Calculated properties

- Pd8AuSn2(001) surface (Immm, #71), 6.0 Å film: r2SCAN meta-GGA surface energy γ 1.51 J/m^2
- Li2BaSiSSe3 (Cm, #8), Sb_Se (site 1 of 2), 1 in 12: WC net spin magnetic moment per cell 1 μ_B, highest spin magnetic moment among all atomic sites 0.547 μ_B